SevenNet-l3i5 (machine-learned potential) gives the (100) surface of TiPt2Zn2 [C2/m] (9.2 Å film) a surface energy of 1.42 J/m2.
MACE-MPA-0 (machine-learned potential) gives a (001) slab of TiNiSi-type PtTiGe (slab thickness = 3.7 Å) a surface energy of 1.49 J/m2.